Compound & Space group & System & Method & Result \\
\hline
BaMg$_{2}$Sb$_{2}$ & #164 & +0.8% biaxial strain parallel to (0001) & GGA-PBEsol & total energy per atom referenced to zero strain 1.002 meV per atom; mean in-plane stress σ$_{∥}$ (positive = tensile) 0.643 GPa \\
antifluorite Rb$_{2}$Te & #225 & -1% [001] uniaxial strain & PET-OMAD-S (machine-learned potential) & total energy per atom referenced to zero strain 0.257 meV per atom; applied uniaxial stress (σ > 0 for tension) -0.166 GPa \\